Computed values

Ga2GeSb2Te5 (P-3m1) / r²SCAN+rVV10 / magnetic moment: 0.00 μ_B/atom